DFT results

* surface-hydroxylated m-ZrO2(-111) (4.5 OH_br/nm²), surface Zr atom (bonded to 6 O; 1.3 Å below the adsorbate-free surface's top heavy atom) beside intact adsorbed GaMe3, adsorption density 0.75 nm⁻²: PBEsol ΔSCF on r²SCAN+rVV10 geometries (remark: its lab check passed, but had no case like this; its calibration, in a metal, may not carry over; a bond of the surface opens; less sure, as electrons probably drifted into a level that the hole pulls down; less sure for a transition metal in a compound) Zr 3d5/2 BE (vs. E_vac of the adsorbate-free surface, one-point calibration to experiment) 186.11 eV
* bixbyite In2O3 (Ia-3), Ga on In's site next to N on O's site, charge +2, spin 1/2, on the In site with 6 O at a mean 2.19 Å, about C1 symmetry, nucleus: In with 5 O at 2.10 to 2.17 Å, 3.04 Å from the atom with the most spin: r²SCAN on HSE06 geometries (remark: the isotropic part lacks core polarization) isotropic part of the ¹¹⁵In hyperfine interaction -25.7 MHz, ¹¹⁵In anisotropic HF coupling A_aniso (A∥ = A_iso + 2A_aniso) 3.81 MHz
* bare (001) surface of monoclinic HfO2, surface Hf atom (bonded to 5 O, and to O and F of the adsorbate; 1.2 Å below the adsorbate-free surface's top heavy atom) beside reacted hexafluoroacetylacetone (enol) (split into C5HF6O2 (on Hf and O) and H (on O)), adsorption density 0.95 nm⁻²: PBEsol ΔSCF on r²SCAN+rVV10 geometries (remark: its lab check passed, but had no case like this; the surface is metastable, as it has a lower form; other products may be lower; less sure for a transition metal in a compound) ΔEB(Hf 4f7/2) relative to the substrate line 0.08 eV
* amorphous In-Ga-Zn oxide (In:Ga:Zn = 5:1:3), In atom (bonded to 6 O at 2.10 to 2.39 Å), defect-free, quenched sample 6: r²SCAN with semicore states (remark: such values missed their lab check, which had only other elements; a learned potential made the glass; the sign means little, as η is near 1) ¹¹⁵In C_Q 211 MHz